Computed values

When the point defect V_N⁰ in trigonal C1 N1 Si2 Ti4 (P3̄m1) (32-atom cell, from the pure elements) is calculated with PET-OMat-S (machine-learned potential), the defect formation enthalpy ΔH_f is 4.10 eV.

When Se substituting for V in MgV2O6 (C2/m) (1 in 6) is calculated with DFT-r2SCAN, the net spin magnetic moment per cell is 1 Bohr magnetons and the largest single-site spin moment (m_max) is 0.145 Bohr magnetons.